## Na2BaBi3ReO13 (P-3), (0001) surface
HSE06, as a correction to r2SCAN+rVV10 results
ionisation potential at the HSE06 level: 10.30 eV
hybrid-functional (HSE06) electron affinity at the most stable facet: 7.64 eV

## BaTiN2 (P21/c), (100) surface
HSE06, as a correction to r2SCAN+rVV10 results
ionisation potential at the HSE06 level: 2.23 eV
hybrid-functional (HSE06) electron affinity at the most stable facet: -0.33 eV

## NiRe2O8 (P-3m1), (0001) surface
HSE06, with the vacuum from r2SCAN+rVV10 results
ionisation potential at the HSE06 level: 9.52 eV
hybrid-functional (HSE06) electron affinity at the most stable facet: 4.49 eV

## TlCl3 (Pnnm), (013) surface
HSE06, with the vacuum from r2SCAN+rVV10 results
ionisation potential at the HSE06 level: 8.89 eV
hybrid-functional (HSE06) electron affinity at the most stable facet: 6.45 eV

## orthorhombic SnZnLiSbO₆(100) surface (Pnn2)
HSE06, as a correction to r2SCAN+rVV10 results
remark: a learned potential puts a cut that couldn't be used 0.35 J/m² lower
ionisation potential at the HSE06 level: 8.92 eV
electron affinity χ calculated with HSE06: 5.03 eV

## orthorhombic TlGaO₄H₂(100) surface (Pnma)
HSE06, as a correction to r2SCAN+rVV10 results
ionisation potential at the HSE06 level: 8.21 eV
hybrid-functional (HSE06) electron affinity at the most stable facet: 5.68 eV

## orthorhombic LiNaTe(100) surface (Pnma), against: InP
HSE06, as a correction to r2SCAN+rVV10 results
remark: about 0.9 eV more on a face of like energy
ionisation potential at the HSE06 level: 3.81 eV
electron affinity χ calculated with HSE06: 0.63 eV

## tetragonal CrBe₃O₆(001) surface (P4̄2₁m)
HSE06, as a correction to r2SCAN+rVV10 results
ionisation potential at the HSE06 level: 10.00 eV
hybrid-functional (HSE06) electron affinity at the most stable facet: 5.94 eV

## LiAlTe2 (Pna21), (010) surface, against: water
HSE06, as a correction to r2SCAN+rVV10 results
ionisation potential at the HSE06 level: 6.15 eV
electron affinity χ calculated with HSE06: 3.02 eV

## hexagonal ZnOHCl(101̄0) surface (P6₃mc)
HSE06, as a correction to r2SCAN+rVV10 results
ionisation potential at the HSE06 level: 8.27 eV
hybrid-functional (HSE06) electron affinity at the most stable facet: 3.82 eV

## monoclinic AlAsO₄(010) surface (P2/c)
HSE06, with the vacuum from r2SCAN results
ionisation potential at the HSE06 level: 10.11 eV
electron affinity χ calculated with HSE06: 5.43 eV

## triclinic Cd₄AuAlB₄F₂₈(001) surface (P1̄)
HSE06, as a correction to r2SCAN+rVV10 results
ionisation potential at the HSE06 level: 12.21 eV
hybrid-functional (HSE06) electron affinity at the most stable facet: 8.58 eV